First-principles data

compound & space group & theory & remark & alloy formation enthalpy from the Pm-3m parent compounds Ag$_3$In and Ag$_3$Au [meV atom⁻¹] \\
\hline
Ag6InAu & P4/mmm & optB88-vdW & doubtful: it includes the strain energy of another functional's geometry & -3.986 \\